Calculated properties

Ag$_{2}$In$_{4}$Sc (space group No. 123) | r²SCAN | photon-energy span of the hyperbolic band 0.00 eV | chroma C* 1 | color coordinate L* 82 | CIE a* 1 | colour coordinate b* 1 | lowest plasma energy ħω_p over all polarisations 4.73 eV